Computed values

r²SCAN on r²SCAN+rVV10 geometries predicts that a Mg atom (bonded to 2 C, and to 4 O of the surface) of adsorbed MgCp2 (with a ligand detached from its metal) on amorphous Al2O3 with 7.2 OH groups/nm² (at a coverage of 0.90/nm²) (remark: one small patch, and a learned potential made the glass; the surface is metastable, as it has a lower form; partly dissociated, with a bond stretched by over 18%; a bond of the surface opens) has a ground-state Bader charge of Mg of 1.69 e, an atoms-in-molecules (AIM) charge on Mg with the core vacancy present and its charge counted of 2.14 e and an adsorbate Bader electron gain in the core-hole state (overstates charge transfer) of 0.20.

PBEsol ΔSCF on r²SCAN+rVV10 geometries predicts that a C atom (in C12H9Co2O6; bonded to O and Co, and to Pt of the surface; one of 4 alike) of reacted dicobalt hexacarbonyl tert-butylacetylene (split into C12H9Co2O6 (on Pt) and H (on Pt)) on clean Pt(111) surface (at a coverage of 0.94/nm²) (remark: not checked against measurements; other products may be lower) has a core-level C 1s binding-energy shift (relative to C bonded to O and Co in gaseous CCTBA, a mean over 6 such atoms, after adding the adsorbate-free surface's work function) of -1.63 eV.

DD-r²SCAN predicts that Al on C's site next to Sn on C's site in C (space group Fd-3m) (in its lowest form at each charge) (remark: the pair may not be bound) has a transition level ε(0/-) measured from the VBM of 3.78 eV, a linear pressure coefficient of ε(0/-1) − E_VBM of 6 meV/GPa and a pressure dependence of the (0/-1) level depth below EC, d(EC − ET)/dP of 0 meV/GPa.

PBEsol + Landauer transport gives Ta substituting for Cu at the (211) twin boundary in θ-CuAl2 (1.36 solute atoms per nm²) (remark: the same calculation in r2SCAN missed its lab check on pure metals' clean boundaries; may include another fault beside the boundary; a lower, rearranged form isn't counted; may not be converged) an additional specific resistance due to the solute of 0.17 fΩ m², a specific resistance of 1.04 fΩ m², an electron reflection coefficient R (mean) of 50.6 % and a Landauer G/A of 0.4877 ×10¹⁵ S/m².

RPBE//r²SCAN+rVV10 predicts that the ligand transfer F* + PCl3 → Cl* + PFCl2, which hands Cl to a top Hf atom (originally bonded to 5 F and 3 O) on fluorinated (-111) surface of monoclinic HfO2 with 18.3 F atoms per nm² (in-plane supercell area: 1.31 nm2) (remark: r2SCAN+rVV10 missed its lab check on barriers; a lower path may exist; other bonds change too; the product has a lower form; the starting site has a lower form; the surface is metastable, as it has a lower form) has an overall barrier including desorption (largest rise from any state to a later one) of 2.01 eV.

HSE06 + transition-state theory with r²SCAN prefactors predicts that interstitial H in non-crystalline In-Sn oxide of metal ratio In:Sn = 9:1 (153-atom cell, configuration 3) (remark: a learned potential made the glass; the activation energy is too high, to judge by measurements on In-Ga-Zn oxides) has an activation energy of the defect's diffusivity at charge +1, 100 to 400 °C of 1.24 eV and a log₁₀(D₀ / cm² s⁻¹) for charge state +1, 100–400 °C of -0.7.

r²SCAN molecular dynamics gives a recoiling Ga atom in GaP (space group F-43m) (bonded to 4 P, 144-atom cell at 0 K, kicked about 3° off [110], 38° from pointing at a bonded neighbour, on a line that passes 0.2 Å from the Ga atom 3.9 Å ahead) (remark: not checked against measurements; from the kinematics of one head-on collision with a free atom) a kinematic threshold energy Eth of incident Xe ions for any lasting lattice damage of 15.1 eV and a minimum electron kinetic energy to reach the recoil threshold for any residual lattice damage of 329 keV.

r²SCAN on HSE06 geometries predicts that the S_C–S_C complex in 4H-SiC (space group P63mc) (4H polytype, charge +1, spin 1/2, on the hexagonal site of C and the quasi-cubic site of C, about Cs symmetry, nucleus: C with 4 Si at 1.88 to 1.89 Å, 3.56 Å from the atom with the most spin, mean of 2 alike) (remark: in a test radical the isotropic part was over 25% off the all-electron value) has an A_iso(¹³C) of 25.5 MHz and an axial component b of the carbon-13 hyperfine tensor (A∥ = a + 2b) of 0.24 MHz.

r²SCAN+rVV10 predicts that a tetragonal P4mm PbZr0.5Ti0.5O3(001) ferroelectric capacitor with Ni(001) electrodes under short-circuit boundary conditions (16 cation planes thick, ending in (Zr,Ti)O2 below and PbO above, ordered alloy, fcc Ni strained to fit the film, single domain, polarized toward the top interface, at the interface that the polarization points away from) (remark: not checked against measurements) has an interfacial separation (outermost film cations to first electrode plane) of 2.30 Å, an intralayer buckling of the electrode's 1st layer of 0.52 Å, a Bader charge summed over the near half of the electrode, per interface area of 2.59 e/nm², a mean magnetic moment in the electrode's first plane of 0.82 μB, an average Bader charge per O atom in the film's outermost O layer of -1.22 e and a signed distance from the film's outermost cation plane to its outermost oxygen atom (outward positive) of 0.34 Å.

rev-vdW-DF2//r²SCAN+rVV10 predicts that a structurally rearranged, initially clean (001) face of monoclinic ZrO2 with 5.6 oxygen atoms per square nanometer each replaced by 2 Br (in-plane supercell area: 1.07 nm2) (remark: a rebuilt layer, which a real surface needn't reach) has a shift of the vacuum level from the unmodified surface, relative to the potential deep in the slab of 0.59 eV.

ωB97X-D3(BJ) predicts that gaseous Ni(CH2CHCH2)Br has a μ of 5.47 D.

r²SCAN on HSE06 geometries gives the C_B–C_B complex in cubic BN (charge -1, spin 1/2, about C1 symmetry, nucleus: B with 4 N at 1.49 to 1.59 Å, 2.81 Å from the atom with the most spin) (remark: this charge is never the stable one; in a test radical the isotropic part was over 25% off the all-electron value) an a_iso(¹¹B) of -9.67 MHz and a dipolar hyperfine coupling T of ¹¹B (A∥ = a_iso + 2T) of 1.34 MHz.

HISS gives the Se-for-N substitution at a threefold N bonded to two Ga and one Al, close to the interface between SiO2 and the polar faces of Al0.25Ga0.75N (1.1 Å deep in Al0.25Ga0.75N, interface 2, N-face (000-1) Al0.25Ga0.75N/SiO2) (remark: one site in one model; not checked against measurements) a passivation reaction energy (negative if exothermic) exchanging atoms with trigonal Se and N2 molecules (Fermi level at mid-gap of Al0.25Ga0.75N) of -0.74 eV.

HISS gives the S_O–H_i complex in monoclinic Ga2O3 (oxygen site having 3 gallium neighbours, mean distance 1.91 Å, excess of spin-up over spin-down worth 1 μB at charge +2 and 0 μB at charge +1) (remark: one charge is never the lowest (negative U); the pair isn't bound at some charges) a mass-weighted atomic displacement between the relaxed +2 and +1 charge states of 2.99 amu^½ Å and a peak atomic displacement for the +2/+1 charge-state pair of 0.24 Å.

ωB97M-V/C-PCM//B3LYP-D4 gives Si–Si bond oxidation by H2O2 in the presence of HCl in water (Si(SiH3)3-SiH3 cluster model of Si) (3 more explicit waters, c(etchant) = 1 mol/L, etchant preassembled, oxidation in one step) (remark: this method missed its lab check) a Gibbs energy change ΔG for forming the prereaction complex from the separated reactants at 25 °C of 34.0 kJ/mol, a TS free energy vs. isolated reactants (2 new Si-O bonds, Si-Si and O-O cleaved, 2 H transfers) at 25 °C of 133.9 kJ/mol and a ΔG of the product complex vs. separated reactants (25 °C) of -450.1 kJ/mol.

TASK gives the Si vacancy plus 3 H near the interface of SiO2 on Si0.75Ge0.25(001) pseudomorphic to Si (d_int = 3.5 Å (in Si0.75Ge0.25, from interface #1)) (remark: one site in one model; one charge is only metastable; the same calculation in HSE06 missed its lab check) an E(+1/0) − EV, with EV of Si0.75Ge0.25 of -0.49 eV.

DD-PBE0 on HSE06 geometries predicts that the Ge_Al–Ti_Al complex in wurtzite AlN (charge -1, spin 1/2, about Cs symmetry, nucleus: Ti with 4 N at 1.88 to 2.20 Å and 1 Ge at 2.62 Å, part of the defect and with the most spin) (remark: transition-metal guests' couplings missed their lab check; the orbital term is left out, and may be large) has an A_dip(⁴⁷Ti) (A∥ = A_iso + 2A_dip) of 14.1 MHz.

DD-PBE0 on HSE06 geometries gives Pd_Sn in tetragonal rutile SnO2 (charge +1, spin 1/2, about C2v symmetry, nucleus: Sn with 6 O at 2.06 to 2.07 Å, 3.71 Å from the atom with the most spin, mean of 2 alike) a Voronoi spin population of the atom of 0.000 electrons.

GGA-PBEsol predicts that tetragonal ZrO2:Ge,Ce (P42/nmc, 3.12% Ge and 3.12% Ce relative to all cations) (zero pressure, one Zr30GeCeO64 SQS) (remark: not checked against measurements) has a shortest lattice parameter of the pseudocubic cell of 5.075 Å, a bpc (apc ≤ bpc ≤ cpc) of 5.080 Å and a longest pseudocubic lattice parameter of 5.176 Å.

r²SCAN on r²SCAN+rVV10 geometries predicts that a slab model of the orthorhombic Pca21 Hf0.5Zr0.5O2 (100) surface (free-standing, 6 cation layers) (polarization along c, Hf and Zr in alternating planes, 1×2 cell, clean surfaces, 2 Sc substituting for Hf and 1 O vacancy per 51 Å² cell, dopants in the central layers) (remark: not checked against measurements; the doped film is only metastable; includes a rearrangement of a face; its sign can depend on which middle layer the dopants took) has a doping-induced change in the vacuum-level step (face with the higher undoped vacuum level minus face with the lower) of -0.25 eV.

r²SCAN on HSE06 geometries gives the Mg_Zn–Sn_Zn complex in wurtzite ZnO (space group P63mc) (charge +1, spin 1/2, about Cs symmetry, nucleus: O with 1 Mg at 2.02 Å, 1 Sn at 2.02 Å and 2 Zn at 2.05 Å, 2.02 Å from the atom with the most spin) (remark: probably depends on the cell's size) a nuclear quadrupole coupling constant of ¹⁷O of -3.35 MHz and a Voronoi spin population of the atom of 0.065 electrons.

PBEsol on r²SCAN geometries predicts that Cd_C in WC (space group P-6m2) (remark: not checked against measurements) has a solution energy of Cd relative to bulk Cd and diamond of 11.01 eV.

LAK predicts that Mg replacing Hf in the Mo(110)/m-HfO2(010)/Mo(110) MIM stack (2.8 Å from the terminating plane of the electrode at interface 1, local bonding 1 Mo + 5 O, density per area 9.4×10¹³ cm⁻²) (remark: one site in one model; includes another atom's leaving its site; another form of the defect shifts it differently; only its sign was checked against measurements) has a shift of the metal/oxide barrier for electrons (positive toward higher effective work function) of 0.02 eV.

optB88-vdW//rev-vdW-DF2 predicts that the reaction Ir(MeCp)(cod)* + O* → Ir(cyclo[CCH2CH2CHCHCH2CH2CH])(MeCp)* + OH* on Ir(211) precovered with 7.7 O per nm² (1.82 nm² cell, cod: 1,5-cyclooctadiene) (remark: the same calculation in rev-vdW-DF2 missed its lab check on clean surfaces' barriers; an adsorbed state may be short-lived) has a transition-state energy relative to the separately adsorbed reactants of 1.52 eV.

LAK on r²SCAN geometries gives an O atom (bonded to 2 Ga and 1 Zn; 3.05 Å from the defect) at an O vacancy holding one H (charge +1; as H on metal; the missing O was bonded to 3 Ga; nearest metals Ga at 1.9 Å, Ga at 2.4 Å, Ga at 2.8 Å, Zn at 2.9 Å and Zn at 3.4 Å) in amorphous GaZnO_x (Ga/Zn = 1/1) (remark: such values missed their lab check; a learned potential made the glass) a ¹⁷O C_Q of 5.57 MHz.

DLPNO-CCSD(T)/CBS//B3LYP-D4 plus ωB97M-V/SMD solvation gives Zr-N bond breaking by aqueous HCl etchant on surface-oxidized Zr nitride (surface cluster model ZrF3-NH2) (with 3 extra waters treated explicitly, 1 mol L⁻¹ preassembled etchant, metal first coordinates the incoming group) (remark: this method missed its lab check; the metal has fewer neighbors than in many solids, so may react far more easily than its film; the metal may hold too few waters; ωB97M-V's barriers on metals are below measured ones) a Gibbs free energy barrier at 25 °C (largest rise from the reactants or any preceding minimum) of 43.5 kJ/mol and a log10 k (Eyring, per bond, k in s⁻¹, 25 °C, 1 M preassociated etchant) of 5.2.

r²SCAN gives polar orthorhombic (Pca21) Hf0.5Zr0.5O2 with Se on 6.25% of the anion sites (stress-free, one quasi-random Hf16Zr16O60Se4 cell, uniform polarization reversal through the tetragonal structure) (remark: not checked against measurements; the tetragonal structure is no minimum here, so the path may pass by others) a ΔE(reversed − initial), same dopant site occupancy of 6.9 meV per formula unit and a Ps = ΔP/2 along the c axis of 62.7 μC cm⁻².

DD-PBE0 on HSE06 geometries gives C on Si's site next to S on O's site in alpha-quartz SiO2 (space group P3221) (charge -1, spin 1/2, about C1 symmetry, nucleus: S with 1 Si at 1.97 Å, part of the defect, 3.05 Å from the atom with the most spin) (remark: a lower, rearranged state exists) a ³³S nuclear quadrupole coupling constant of -17.4 MHz and a Voronoi spin population of the atom of 0.003 electrons.

r²SCAN+rVV10 predicts that the etch step (*Ge)2GeF2 + HCl(g) → (*Ge)GeClF2 + *GeH (HCl breaking the Ge-Ge back bond; once the site has reacted with 1 HF) on (111)-oriented germanium in which every top surface atom carries one H atom (lateral cell size: 1.25 nm²) has a Ge-Cl distance at the transition state (a bond that the reaction forms) of 2.54 Å, a Ge-H distance at the transition state (a bond that the reaction forms) of 1.81 Å, a chlorine–hydrogen separation in the transition state for the bond that breaks of 1.64 Å, a scissile Ge–Ge bond length in the transition-state geometry of 2.88 Å and a ν_imag(TS) (lower bound) of 773 cm-1.

r²SCAN+rVV10 on rev-vdW-DF2 geometries gives an ordered monolayer of the alkyne C8H6 (R-C≡CH → RCC* + ½ H2, R = phenyl) on bare Cu(100) (remark: not checked against measurements; a small difference, which magnifies errors) a reaction energy ΔEr per molecule inserted into the monolayer (from 3.94 to 4.51 molecules/nm², negative if downhill) of -1.7 eV and a reaction energy ΔEr per molecule inserted into the monolayer (from 4.51 to 5.26 molecules/nm², negative if downhill) of -0.5 eV.

optB88-vdW//rev-vdW-DF2 gives an adsorbed Cl atom on Co/Si-terminated CoSi(100) in the presence of preadsorbed Si (13.7 atoms nm⁻²) (periodic surface cell of 1.17 square nanometres) (remark: the same calculation in rev-vdW-DF2 missed its lab check on clean surfaces) an adsorption energy E_ads (negative = bound) of -3.73 eV and a ΔΔE_ads vs. clean surface (positive = weaker binding) of -0.32 eV.

HSE predicts that self-trapped holes (a peroxide at charge +2) in amorphous In-Ga oxide (In:Ga = 1:5) (on atoms within a few Å of an O site at the top of the valence band, originally bonded to Ga at 1.77 Å, Ga at 1.78 Å) (remark: a learned potential made the glass; not checked against measurements, and a related check on crystals missed; one site in one model) has a transition level ε(2+/0) measured down from the CBM of 2.02 eV and a transition level ε(2+/0) measured from the VBM of 1.09 eV.